Simulation summary

ZrTiSi2 (P21/m) | PBE | near-Fermi-level density of states (DOS, window half-width ≈ 0.4 eV) 0.392 states/eV per atom
TiMoSe4 (P-6m2, hexagonal), S replacing Se (S_Se) (next to 3 Mo), 1 in 16 | PBE+D3(BJ) | near-Fermi-level density of states (DOS, window half-width ≈ 0.4 eV) 0.279 states/eV per atom
Sr2TiNbO6 (P4/mmm, tetragonal) | LDA (VWN) | near-Fermi-level density of states (DOS, window half-width ≈ 0.4 eV) 0.212 states/eV per atom
HfTi2MoN4 (P3m1, trigonal) | PBE | near-Fermi-level density of states (DOS, window half-width ≈ 0.4 eV) 0.529 states/eV per atom
Ti2CGe MAX phase, Si replacing C (Si_C), 25% Si | rSCAN | near-Fermi-level density of states (DOS, window half-width ≈ 0.4 eV) 0.512 states/eV per atom
θ-TaN (P-6m2, hexagonal), Hf replacing Ta (Hf_Ta), 1 in 18 | r2SCAN (remark: doubtful) | near-Fermi-level density of states (DOS, window half-width ≈ 0.4 eV) 0.124 states/eV per atom
TaNb3N4 (Pmm2) | PBEsol | near-Fermi-level density of states (DOS, window half-width ≈ 0.4 eV) 0.203 states/eV per atom
HfNbO4 (P-4m2, tetragonal), Zr replacing Hf (Zr_Hf), 1 in 4 | LDA (remark: doubtful) | near-Fermi-level density of states (DOS, window half-width ≈ 0.4 eV) 0.509 states/eV per atom
hexagonal ReB2, neutral interstitial O atom (O_i), 24-atom cell | LDA | near-Fermi-level density of states (DOS, window half-width ≈ 0.4 eV) 0.195 states/eV per atom
NbW2MoS8 (P3m1, trigonal), In replacing W (In_W) (site 1 of 2), 1 in 6 | LDA | near-Fermi-level density of states (DOS, window half-width ≈ 0.4 eV) 0.291 states/eV per atom
Fe3Ni2 (C2/m), neutral O interstitial, 30-atom cell | r2SCAN | near-Fermi-level density of states (DOS, window half-width ≈ 0.4 eV) 0.680 states/eV per atom | spin polarisation in the vicinity of the Fermi level -60.37 % | cell spin magnetic moment 58.77 Bohr magnetons | largest local spin magnetic moment μ_spin 2.943 Bohr magnetons
Hf2Zr3NbN6 (P2/m, monoclinic) | r2SCAN | near-Fermi-level density of states (DOS, window half-width ≈ 0.4 eV) 0.298 states/eV per atom
K3Ba (Fm-3m, cubic) | PBEsol | near-Fermi-level density of states (DOS, window half-width ≈ 0.4 eV) 1.193 states/eV per atom | directionally averaged bare plasma frequency 3.158 eV | direction-averaged resistivity scaling figure of merit (ρ_0λ) 22.74 10⁻¹⁶ Ω m² | alloy formation energy referenced to the Im-3m phases of potassium and barium 132.8 meV/atom
ordered Hf0.375Ti0.625Si (Pm, monoclinic), Al replacing Si (Al_Si) (site 8 of 8), 6.25% Al | PBEsol | near-Fermi-level density of states (DOS, window half-width ≈ 0.4 eV) 0.380 states/eV per atom
Mo6GaSb (Pm-3), neutral Mo-on-Ga antisite, 32-atom cell | PBEsol | near-Fermi-level density of states (DOS, window half-width ≈ 0.4 eV) 0.624 states/eV per atom
NbWSe3Te (P3m1, trigonal), Bi replacing Te (Bi_Te), 25% Bi | r2SCAN | near-Fermi-level density of states (DOS, window half-width ≈ 0.4 eV) 0.341 states/eV per atom
eta2-AlCu | PBEsol | near-Fermi-level density of states (DOS, window half-width ≈ 0.4 eV) 0.198 states/eV per atom
LaNbInC (P63mc), Al substituting for In, 25% Al | PBE | near-Fermi-level density of states (DOS, window half-width ≈ 0.4 eV) 0.666 states/eV per atom
BaPd2NSb (P4mm, tetragonal) | LAK | near-Fermi-level density of states (DOS, window half-width ≈ 0.4 eV) 0.536 states/eV per atom
ordered Ge0.25Si0.75 (C2, monoclinic) | GFN1-xTB (tight binding) | near-Fermi-level density of states (DOS, window half-width ≈ 0.4 eV) 0.198 states/eV per atom
HfNb2CN2 (P-3m1, trigonal), Si replacing C (Si_C), 1 in 4 | PBE | near-Fermi-level density of states (DOS, window half-width ≈ 0.4 eV) 0.352 states/eV per atom
Ti3MoRuCo (P4mm, tetragonal), Ta replacing Ti (Ta_Ti) (next to 4 Mo and 4 Ru), under +0.5% of biaxial strain in the (001) plane, 16.7% Ta | revPBE | near-Fermi-level density of states (DOS, window half-width ≈ 0.4 eV) 0.733 states/eV per atom | spin polarisation in the vicinity of the Fermi level 2.94 % | cell spin magnetic moment 0.695 Bohr magnetons | largest local spin magnetic moment μ_spin 0.607 Bohr magnetons
δ-TiH2 (Fm-3m, cubic), neutral H-site vacancy (V_H), 48-atom cell | r2SCAN | near-Fermi-level density of states (DOS, window half-width ≈ 0.4 eV) 0.442 states/eV per atom
BaCuP (P6_3/mmc, hexagonal), Ge replacing P (Ge_P), 1 in 8 | PBE | near-Fermi-level density of states (DOS, window half-width ≈ 0.4 eV) 0.278 states/eV per atom
TaMoS2Se2 (P3m1), neutral Se-on-Mo antisite, 24-atom cell | vdW-DF-cx | near-Fermi-level density of states (DOS, window half-width ≈ 0.4 eV) 0.502 states/eV per atom
Nb2WCN2 (P3m1, trigonal), P replacing C (P_C), 1 in 4 | LDA | near-Fermi-level density of states (DOS, window half-width ≈ 0.4 eV) 0.164 states/eV per atom
HfTaTiVSi8 (Cm, monoclinic) | PBE | near-Fermi-level density of states (DOS, window half-width ≈ 0.4 eV) 0.447 states/eV per atom
NbB2 (Cmmm, orthorhombic) | rSCAN | near-Fermi-level density of states (DOS, window half-width ≈ 0.4 eV) 0.308 states/eV per atom
Zr4Al2CN (P-3m1, trigonal), P replacing C (P_C), 1 in 4 | PBE | near-Fermi-level density of states (DOS, window half-width ≈ 0.4 eV) 0.390 states/eV per atom
Ag6InSn (Pmm2, orthorhombic) | r²SCAN+rVV10 | near-Fermi-level density of states (DOS, window half-width ≈ 0.4 eV) 0.276 states/eV per atom
Mo (Im-3m, cubic), In substitutional (In_Mo), 1 in 32 | PBEsol | near-Fermi-level density of states (DOS, window half-width ≈ 0.4 eV) 0.607 states/eV per atom
LuGa3 (Pm-3m), neutral Ga interstitial, 32-atom cell | PBEsol (remark: doubtful) | near-Fermi-level density of states (DOS, window half-width ≈ 0.4 eV) 0.318 states/eV per atom